Calculated properties

Calculations on a neutral Se-on-S antisite in NbWSSe3 (P3m1) (24-atom cell, from the pure elements) with PET-MAD-S 1.6 (machine-learned potential) (remark: doubtful: it includes the strain energy of another functional's geometry) yield a formation enthalpy of 0.47 eV.